[WC] tetragonal tungsten disilicide(100) (space group I4/mmm, #139), 4.8 Å film (remark: doubtful: it includes the strain energy of another functional's geometry): surface energy γ = 2.9 J/m2
[GGA-PBE] CoNi3Si8 (space group Pmmm), neutral Co-on-Ni antisite (site 1 of 2), 24-atom cell, from the pure elements (remark: doubtful: it includes the strain energy of another functional's geometry): E_f = -0.4 eV
[r2SCAN+D3(BJ)] Bi2Sb2S3Te3 (space group Cm), neutral Te-on-S antisite (site 3 of 3), 30-atom cell: average outward breathing displacement of the defect's nearest neighbours = 0.114 angstrom, greatest distance moved by any host atom = 0.128 angstrom
[RPBE] In2AlP2As (space group P3m1), (11-20) surface, 4.1 Å film (remark: doubtful: it includes the strain energy of another functional's geometry): surface energy γ = 0.4 J/m2
[PBE+D3(BJ)] ZrSe3 (zirconium triselenide) (space group P21/m, #11), 2D sheet, 2 layers: cleavage energy Ecl = 0.5 J/m2
[PBE+D3] ZnLi(110) (space group Pm-3m, #221), 6.4 Å film (remark: doubtful: it includes the strain energy of another functional's geometry): surface energy γ = 1.1 J/m2
[GGA-PBEsol] AlCuTa2 (space group Pmmm, #47): lowest ω_opt(Γ) (< 0 if imaginary) = 76.94 cm⁻¹
[PET-OMat-S (machine-learned potential)] δ-Ni2Al3 (space group P-3m1), (10-10) surface, 7.0 Å film: surface energy γ = 2.2 J/m2
[GGA-PBE] NiCoHfSi2(100) (space group I-4m2, #119), 5.5 Å film: DOS within ~0.2 eV of EF = 0.938 states/eV per atom, spin polarisation in the vicinity of the Fermi level = -6.67 %, largest local spin magnetic moment μ_spin = 0.207 μB
[r2SCAN meta-GGA] HgCd3Pb2Se2Te4 (space group Cm, #8): D_calc = 6.712 g/cm3, mean nearest-neighbour distance = 2.772 angstrom, a = 16.50 angstrom, unit cell dimension b = 4.563 angstrom, lattice constant c = 11.16 angstrom, interaxial angle β in the conventional cell = 107.5 deg
[mBJ] Zn2Mg5O7 (space group R-3m, #166): calculated maximum bandgap in the neighbourhood of the Fermi energy = 4.963 eV, calculated occupied-unoccupied gap = 4.963 eV
[GGA-PBE] GaAl5N6 (space group Cm), O substituting for N (site 4 of 6), 5.56% O: calculated maximum bandgap in the neighbourhood of the Fermi energy = 3.250 eV, calculated occupied-unoccupied gap = 0.000 eV
[GGA-PBEsol] BiSbSe3, Mg incorporated on the Bi sublattice in a sheet, 1 in 4 (remark: doubtful): work function Φ = 5.4 eV
[GGA-PBEsol] ordered In0.4Ga0.6As (space group C2, #5): mean interatomic distance between arsenic and its 4 nearest neighbouring atoms = 2.525 angstrom
[GGA-PBEsol] MgZnO2 (space group R-3m), neutral Zn vacancy, 28-atom cell: average outward breathing displacement of the defect's nearest neighbours = 0.137 angstrom, greatest distance moved by any host atom = 0.141 angstrom
[GGA-PBEsol] FeRuBi2O6 (space group R3, #146), Co incorporated on the Fe sublattice, 1 in 4 (remark: not the ground state): DOS within ~0.4 eV of EF = 0.616 states/eV per atom, spin polarisation in the vicinity of the Fermi level = 1.69 %, net spin magnetic moment per cell = 10.76 μB, largest local spin magnetic moment μ_spin = 3.311 μB